Computed values

According to r²SCAN, an O atom (bonded to 1 In, 1 Ga and 1 Zn; 3.59 Å from the defect) at an O vacancy (charge 0; the missing O was bonded to 1 Ga and 3 Zn; nearest metals Zn at 1.6 Å, Ga at 1.7 Å, Zn at 2.3 Å, Zn at 2.5 Å and In at 3.2 Å) in amorphous indium gallium zinc oxide with an atomic ratio of In:Ga:Zn = 3:2:1 (remark: not checked against measurements; a learned potential made the glass; with the core hole its sign may differ) has an initial-state O 1s binding-energy shift (relative to its element's mean in the defect-free film) of 0.20 eV and an initial-state O 1s binding-energy shift (relative to the same atom without the defect) of 0.21 eV. According to r²SCAN, an O atom (bonded to 1 In and 3 Zn; 3.42 Å from the defect) at interstitial H (charge -1; as a hydroxyl; nearest metals Zn at 2.4 Å, Zn at 2.4 Å, In at 2.6 Å, Zn at 2.7 Å and In at 2.9 Å) in amorphous oxide of In and Zn in the atomic ratio 1:5 (remark: not checked against measurements; a learned potential made the glass; it may ionize in a larger cell; metals trap two of the electrons, and in HSE06 such forms are almost never as stable as charge +1; without the cell's charged background, about 0.2 eV higher per unit of positive charge; with the core hole its sign may differ) has an initial-state O 1s binding-energy shift (relative to its element's mean in the defect-free film) of -0.34 eV and an initial-state O 1s binding-energy shift (relative to the same atom without the defect) of -0.07 eV. At the r²SCAN level, an O atom (bonded to 1 In, 1 Ga and 2 Zn; 3.79 Å from the defect) at interstitial H (charge -1; as a hydroxyl; nearest metals Ga at 2.5 Å, Zn at 2.5 Å, Zn at 2.6 Å, Ga at 2.7 Å and In at 2.9 Å) in amorphous indium gallium zinc oxide with an atomic ratio of In:Ga:Zn = 1:3:2 (remark: not checked against measurements; a learned potential made the glass; metals trap two of the electrons, and in HSE06 such forms are almost never as stable as charge +1; includes a lasting rearrangement of the glass; without the cell's charged background, about 0.2 eV higher per unit of positive charge; with the core hole its sign may differ) shows an initial-state O 1s binding-energy shift (relative to its element's mean in the defect-free film) of -0.23 eV and an initial-state O 1s binding-energy shift (relative to the same atom without the defect) of -0.13 eV. At the r²SCAN level, an O atom (bonded to 3 In and 1 Ga; to 3 In without the defect; 3.35 Å from the defect) at interstitial H (charge -1; as a hydroxyl; nearest metals In at 2.6 Å, In at 2.6 Å, In at 2.9 Å, In at 3.2 Å and In at 3.5 Å) in amorphous In-Ga oxide (In:Ga = 3:1) (remark: not checked against measurements; a learned potential made the glass; metals trap two of the electrons, and in HSE06 such forms are almost never as stable as charge +1; without the cell's charged background, about 0.2 eV higher per unit of positive charge; with the core hole its sign may differ) shows an initial-state O 1s binding-energy shift (relative to its element's mean in the defect-free film) of 0.42 eV and an initial-state O 1s binding-energy shift (relative to the same atom without the defect) of 0.30 eV. According to r²SCAN, an O atom (bonded to 2 In and 2 Ga; 3.59 Å from the defect) at interstitial H (charge -1; as H on metal; nearest metals Ga at 1.7 Å, Zn at 1.7 Å, Zn at 2.7 Å, Ga at 3.3 Å and Ga at 3.3 Å) in amorphous InGaZnO4 (remark: not checked against measurements; a learned potential made the glass; usually not the lowest form at this charge; includes a lasting rearrangement of the glass; without the cell's charged background, about 0.2 eV higher per unit of positive charge; with the core hole its sign may differ) has an initial-state O 1s binding-energy shift (relative to its element's mean in the defect-free film) of -0.22 eV and an initial-state O 1s binding-energy shift (relative to the same atom without the defect) of -0.36 eV. At the r²SCAN level, an O atom (bonded to 2 In and 2 Ga; 2.33 Å from the defect) at interstitial H (charge +1; as a hydroxyl; nearest metals Ga at 2.5 Å, Ga at 2.5 Å, Ga at 2.8 Å, Ga at 2.8 Å and In at 3.0 Å) in amorphous In-Ga-Zn oxide (In:Ga:Zn = 1:4:1) (remark: not checked against measurements; a learned potential made the glass; without the cell's charged background, about 0.2 eV higher per unit of positive charge; with the core hole its sign may differ) shows an initial-state O 1s binding-energy shift (relative to its element's mean in the defect-free film) of 0.18 eV and an initial-state O 1s binding-energy shift (relative to the same atom without the defect) of 0.10 eV. At the r²SCAN level, an O atom (bonded to 4 Zn; 3.89 Å from the defect) at interstitial H (charge -1; as H on metal; nearest metals Zn at 1.6 Å, Zn at 2.0 Å, Zn at 2.7 Å, Zn at 2.9 Å and Zn at 3.0 Å) in amorphous oxide of Ga and Zn in the atomic ratio 1:2 (remark: not checked against measurements; a learned potential made the glass; usually not the lowest form at this charge; includes a lasting rearrangement of the glass; without the cell's charged background, about 0.2 eV higher per unit of positive charge; with the core hole its sign may differ) shows an initial-state O 1s binding-energy shift (relative to its element's mean in the defect-free film) of -0.17 eV and an initial-state O 1s binding-energy shift (relative to the same atom without the defect) of -0.02 eV. According to r²SCAN, an O atom (bonded to 3 Ga; 2.65 Å from the defect) at an O vacancy holding one H (charge +1; as H on metal; the missing O was bonded to 3 Ga and 1 Zn; nearest metals Ga at 1.7 Å, Ga at 2.1 Å, Ga at 2.3 Å, Zn at 2.8 Å and Ga at 3.5 Å) in amorphous oxide of Ga and Zn in the atomic ratio 5:1 (remark: not checked against measurements; a learned potential made the glass; without the cell's charged background, about 0.2 eV higher per unit of positive charge; with the core hole its sign may differ) has an initial-state O 1s binding-energy shift (relative to its element's mean in the defect-free film) of 0.19 eV and an initial-state O 1s binding-energy shift (relative to the same atom without the defect) of 0.40 eV. According to r²SCAN, an O atom (bonded to 3 Ga; 2.98 Å from the defect) at interstitial H (charge -1; as H on metal; nearest metals Ga at 1.7 Å, Ga at 1.8 Å, Ga at 2.6 Å, Ga at 2.9 Å and Ga at 3.2 Å) in amorphous Ga2O3 (remark: not checked against measurements; a learned potential made the glass; usually not the lowest form at this charge; without the cell's charged background, about 0.2 eV higher per unit of positive charge; with the core hole its sign may differ) has an initial-state O 1s binding-energy shift (relative to its element's mean in the defect-free film) of 0.05 eV and an initial-state O 1s binding-energy shift (relative to the same atom without the defect) of -0.41 eV. According to r²SCAN, an O atom (bonded to 1 In and 2 Ga; 3.01 Å from the defect) at an O vacancy (charge 0; the missing O was bonded to 2 Ga and 1 Zn; nearest metals Ga at 1.5 Å, Ga at 1.7 Å, Zn at 2.1 Å, Ga at 3.2 Å and In at 3.5 Å) in amorphous indium gallium zinc oxide with an atomic ratio of In:Ga:Zn = 10:1:1 (remark: not checked against measurements; a learned potential made the glass; it may ionize in a larger cell; with the core hole its sign may differ) has an initial-state O 1s binding-energy shift (relative to its element's mean in the defect-free film) of -0.15 eV and an initial-state O 1s binding-energy shift (relative to the same atom without the defect) of -0.11 eV. At the r²SCAN level, an O atom (bonded to 4 In; 2.63 Å from the defect) at an O vacancy holding two H (charge 0; as two H on metals; the missing O was bonded to 3 In; nearest metals In at 1.8 Å, In at 2.2 Å, In at 2.3 Å, In at 3.1 Å and In at 3.3 Å) in amorphous oxide of In and Zn in the atomic ratio 5:1 (remark: not checked against measurements; a learned potential made the glass; includes a lasting rearrangement of the glass; with the core hole its sign may differ) shows an initial-state O 1s binding-energy shift (relative to its element's mean in the defect-free film) of -0.27 eV and an initial-state O 1s binding-energy shift (relative to the same atom without the defect) of -0.27 eV. At the r²SCAN level, an O atom (bonded to 2 In and 1 Ga; 3.28 Å from the defect) at an O vacancy (charge 0; the missing O was bonded to 1 In and 2 Ga; nearest metals In at 1.5 Å, Ga at 1.9 Å, In at 3.2 Å, Ga at 3.2 Å and Ga at 3.4 Å) in amorphous oxide of In and Ga in the atomic ratio 2:1 (remark: not checked against measurements; a learned potential made the glass; includes a lasting rearrangement of the glass; with the core hole its sign may differ) shows an initial-state O 1s binding-energy shift (relative to its element's mean in the defect-free film) of -0.17 eV and an initial-state O 1s binding-energy shift (relative to the same atom without the defect) of -0.35 eV.